According to DFT-r2SCAN, an O atom (bonded to 1 In and 2 Zn; to 1 In and 3 Zn without the defect; 1.73 Å from the defect) at interstitial H (charge +1; as a hydroxyl; nearest metals Zn at 2.2 Å, Zn at 2.4 Å, Zn at 2.6 Å, Zn at 2.7 Å and In at 2.8 Å) in amorphous In-Zn oxide (In:Zn = 1:5) (remark: not checked against measurements; a learned potential made the glass; without the cell's charged background, about 0.2 eV higher per unit of positive charge; with the core hole its sign may differ) has an O 1s BE shift (initial state only) vs. mean O BE of the defect-free film of -0.39 eV and an initial-state ΔBE(O 1s) vs. the same atom without the defect of -0.21 eV. At the DFT-r2SCAN level, an O atom (bonded to 1 In and 3 Zn; 3.16 Å from the defect) at an O vacancy holding two H (charge +2; as one H on metal and a hydroxyl; the missing O was bonded to 2 In and 2 Zn; nearest metals Zn at 1.9 Å, In at 2.4 Å, Zn at 2.7 Å, In at 2.7 Å and Zn at 3.1 Å) in amorphous ternary oxide containing indium and zinc in a mole ratio of 1 to 2 (remark: not checked against measurements; a learned potential made the glass; without the cell's charged background, about 0.2 eV higher per unit of positive charge; with the core hole its sign may differ) shows an O 1s BE shift (initial state only) vs. mean O BE of the defect-free film of 0.15 eV and an initial-state ΔBE(O 1s) vs. the same atom without the defect of 0.10 eV. According to DFT-r2SCAN, an O atom (bonded to 2 In and 2 Ga; 3.89 Å from the defect) at an O vacancy (charge +2; the missing O was bonded to 3 In and 1 Ga; nearest metals In at 2.3 Å, Ga at 2.4 Å, In at 2.5 Å, In at 3.2 Å and Ga at 3.5 Å) in amorphous ternary oxide containing indium and gallium in a mole ratio of 2 to 1 (remark: not checked against measurements; a learned potential made the glass; without the cell's charged background, about 0.2 eV higher per unit of positive charge; with the core hole its sign may differ) has an O 1s BE shift (initial state only) vs. mean O BE of the defect-free film of 0.72 eV and an initial-state ΔBE(O 1s) vs. the same atom without the defect of 0.47 eV. According to DFT-r2SCAN, an O atom (bonded to 1 In and 2 Ga; 2.97 Å from the defect) at an O vacancy (charge +2; the missing O was bonded to 1 In and 2 Ga; nearest metals Ga at 2.4 Å, In at 2.5 Å, Ga at 3.4 Å, In at 3.4 Å and Ga at 3.4 Å) in non-crystalline In–Ga–Zn oxide with [In]:[Ga]:[Zn] = 2:3:1 (remark: not checked against measurements; a learned potential made the glass; includes a lasting rearrangement of the glass; without the cell's charged background, about 0.2 eV higher per unit of positive charge; with the core hole its sign may differ) has an O 1s BE shift (initial state only) vs. mean O BE of the defect-free film of 0.04 eV and an initial-state ΔBE(O 1s) vs. the same atom without the defect of 0.19 eV. According to DFT-r2SCAN, an O atom (bonded to 3 In and 1 Ga; to 3 In without the defect; 3.43 Å from the defect) at interstitial H (charge -1; as a hydroxyl; nearest metals Zn at 2.4 Å, Zn at 2.7 Å, In at 2.7 Å, In at 2.9 Å and In at 2.9 Å) in non-crystalline In–Ga–Zn oxide with [In]:[Ga]:[Zn] = 3:1:1 (remark: not checked against measurements; a learned potential made the glass; metals trap two of the electrons, and in HSE06 such forms are almost never as stable as charge +1; includes a lasting rearrangement of the glass; without the cell's charged background, about 0.2 eV higher per unit of positive charge; with the core hole its sign may differ) has an O 1s BE shift (initial state only) vs. mean O BE of the defect-free film of 0.37 eV and an initial-state ΔBE(O 1s) vs. the same atom without the defect of 0.14 eV. At the DFT-r2SCAN level, an O atom (bonded to 3 Ga; 2.82 Å from the defect) at interstitial H (charge +1; as a hydroxyl; nearest metals Ga at 2.4 Å, Ga at 2.7 Å, Ga at 3.1 Å, Ga at 3.3 Å and Ga at 3.3 Å) in amorphous Ga2O3 (remark: not checked against measurements; a learned potential made the glass; without the cell's charged background, about 0.2 eV higher per unit of positive charge; with the core hole its sign may differ) shows an O 1s BE shift (initial state only) vs. mean O BE of the defect-free film of 0.01 eV and an initial-state ΔBE(O 1s) vs. the same atom without the defect of 0.09 eV. According to DFT-r2SCAN, an O atom (bonded to 1 Ga and 3 Zn; 3.10 Å from the defect) at an O vacancy (charge 0; the missing O was bonded to 2 In and 2 Zn; nearest metals Zn at 1.4 Å, In at 1.8 Å, Zn at 2.3 Å, In at 3.1 Å and Zn at 3.2 Å) in non-crystalline In–Ga–Zn oxide with [In]:[Ga]:[Zn] = 1:3:2 (remark: not checked against measurements; a learned potential made the glass; with the core hole its sign may differ) has an O 1s BE shift (initial state only) vs. mean O BE of the defect-free film of 0.50 eV and an initial-state ΔBE(O 1s) vs. the same atom without the defect of -0.07 eV. At the DFT-r2SCAN level, an O atom (bonded to 3 Ga; 3.77 Å from the defect) at interstitial H (charge +1; as a hydroxyl; nearest metals Ga at 2.4 Å, In at 2.8 Å, Ga at 2.8 Å, Ga at 3.0 Å and In at 3.1 Å) in non-crystalline In–Ga–Zn oxide with [In]:[Ga]:[Zn] = 1:4:1 (remark: not checked against measurements; a learned potential made the glass; without the cell's charged background, about 0.2 eV higher per unit of positive charge; with the core hole its sign may differ) shows an O 1s BE shift (initial state only) vs. mean O BE of the defect-free film of -0.50 eV and an initial-state ΔBE(O 1s) vs. the same atom without the defect of 0.15 eV. At the DFT-r2SCAN level, an O atom (bonded to 2 Ga and 1 Zn; 3.71 Å from the defect) at an O vacancy holding one H (charge -1; as H on metal; the missing O was bonded to 3 Ga; nearest metals Ga at 1.8 Å, Ga at 1.8 Å, Ga at 1.9 Å, Zn at 3.6 Å and Ga at 3.6 Å) in amorphous Ga-Zn oxide (Ga:Zn = 5:1) (remark: not checked against measurements; a learned potential made the glass; metals trap two of the electrons; without the cell's charged background, about 0.2 eV higher per unit of positive charge; with the core hole its sign may differ) shows an O 1s BE shift (initial state only) vs. mean O BE of the defect-free film of -0.30 eV and an initial-state ΔBE(O 1s) vs. the same atom without the defect of -0.01 eV. At the DFT-r2SCAN level, an O atom (bonded to 2 In, 1 Ga and 1 Zn; 3.41 Å from the defect) at interstitial H (charge -1; as a hydroxyl; nearest metals Zn at 2.4 Å, Zn at 2.5 Å, Zn at 2.6 Å, Zn at 2.7 Å and In at 2.8 Å) in amorphous In-Ga-Zn oxide (In:Ga:Zn = 1:1:2) (remark: not checked against measurements; a learned potential made the glass; it may ionize in a larger cell; metals trap two of the electrons, and in HSE06 such forms are almost never as stable as charge +1; without the cell's charged background, about 0.2 eV higher per unit of positive charge; with the core hole its sign may differ) shows an O 1s BE shift (initial state only) vs. mean O BE of the defect-free film of -0.19 eV and an initial-state ΔBE(O 1s) vs. the same atom without the defect of -0.04 eV. According to DFT-r2SCAN, an O atom (bonded to 2 In and 2 Ga; 2.79 Å from the defect) at interstitial H (charge -1; as a hydroxyl; nearest metals In at 2.6 Å, In at 2.6 Å, Zn at 2.8 Å, In at 2.9 Å and Zn at 3.1 Å) in non-crystalline In–Ga–Zn oxide with [In]:[Ga]:[Zn] = 2:1:2 (remark: not checked against measurements; a learned potential made the glass; it may ionize in a larger cell; metals trap two of the electrons, and in HSE06 such forms are almost never as stable as charge +1; without the cell's charged background, about 0.2 eV higher per unit of positive charge; with the core hole its sign may differ) has an O 1s BE shift (initial state only) vs. mean O BE of the defect-free film of -0.14 eV and an initial-state ΔBE(O 1s) vs. the same atom without the defect of -0.11 eV. According to DFT-r2SCAN, an O atom (bonded to 3 In and 1 Zn; 3.96 Å from the defect) at an O vacancy (charge +2; the missing O was bonded to 2 In, 1 Ga and 1 Zn; nearest metals In at 2.1 Å, Zn at 2.3 Å, Ga at 2.5 Å, In at 2.7 Å and In at 3.4 Å) in amorphous In-Ga-Zn oxide (In:Ga:Zn = 4:2:3) (remark: not checked against measurements; a learned potential made the glass; without the cell's charged background, about 0.2 eV higher per unit of positive charge; with the core hole its sign may differ) has an O 1s BE shift (initial state only) vs. mean O BE of the defect-free film of -0.07 eV and an initial-state ΔBE(O 1s) vs. the same atom without the defect of -0.10 eV. According to DFT-r2SCAN, an O atom (bonded to 2 In and 2 Ga; 3.44 Å from the defect) at an O vacancy with one H 2.0 Å away (charge -1; as H on metal; the missing O was bonded to 3 In; the metals nearest to the vacant site are In at 1.7 Å, In at 1.7 Å, In at 2.2 Å, Ga at 3.6 Å and Ga at 3.6 Å) in non-crystalline In–Ga–Zn oxide with [In]:[Ga]:[Zn] = 3:1:2 (remark: not checked against measurements; a learned potential made the glass; metals trap two of the electrons, and in HSE06 such forms are almost never as stable as charge +1; without the cell's charged background, about 0.2 eV higher per unit of positive charge; with the core hole its sign may differ) has an O 1s BE shift (initial state only) vs. mean O BE of the defect-free film of 0.77 eV and an initial-state ΔBE(O 1s) vs. the same atom without the defect of 0.16 eV. According to DFT-r2SCAN, an O atom (bonded to 3 In and 1 Ga; 3.06 Å from the defect) at an O vacancy (charge 0; the missing O was bonded to 2 In and 1 Ga; nearest metals In at 1.7 Å, In at 1.9 Å, Ga at 2.6 Å, Ga at 3.1 Å and Ga at 3.4 Å) in non-crystalline In–Ga–Zn oxide with [In]:[Ga]:[Zn] = 3:2:1 (remark: not checked against measurements; a learned potential made the glass; with the core hole its sign may differ) has an O 1s BE shift (initial state only) vs. mean O BE of the defect-free film of -0.05 eV and an initial-state ΔBE(O 1s) vs. the same atom without the defect of -0.08 eV. According to DFT-r2SCAN, an O atom (bonded to 1 In, 1 Ga and 1 Zn; to 1 In, 1 Ga and 2 Zn without the defect; 2.63 Å from the defect) at an O vacancy (charge +2; the missing O was bonded to 3 In and 1 Zn; nearest metals In at 2.2 Å, In at 2.4 Å, In at 2.4 Å, Zn at 2.9 Å and Ga at 3.5 Å) in amorphous In-Ga-Zn oxide (In:Ga:Zn = 2:1:1) (remark: not checked against measurements; a learned potential made the glass; includes a lasting rearrangement of the glass; without the cell's charged background, about 0.2 eV higher per unit of positive charge; with the core hole its sign may differ) has an O 1s BE shift (initial state only) vs. mean O BE of the defect-free film of -0.04 eV and an initial-state ΔBE(O 1s) vs. the same atom without the defect of -0.07 eV. At the DFT-r2SCAN level, an O atom (bonded to 1 In and 2 Ga; 3.96 Å from the defect) at an O vacancy with one H 4.1 Å away (charge +1; as H on metal; the missing O was bonded to 3 Ga; the metals nearest to the vacant site are Ga at 2.2 Å, Ga at 2.6 Å, Ga at 2.9 Å, Ga at 3.1 Å and Ga at 3.1 Å) in amorphous ternary oxide containing indium and gallium in a mole ratio of 1 to 5 (remark: not checked against measurements; a learned potential made the glass; without the cell's charged background, about 0.2 eV higher per unit of positive charge; with the core hole its sign may differ) shows an O 1s BE shift (initial state only) vs. mean O BE of the defect-free film of -0.40 eV and an initial-state ΔBE(O 1s) vs. the same atom without the defect of -0.01 eV.